LDA run on zirconium tin oxide ZrSnO₄ (#88) (remark: doubtful: it includes the strain energy of another functional's geometry) finished: alloy formation enthalpy from the P42/nmc parent compounds ZrO₂ and SnO₂ = -17.34 meV per atom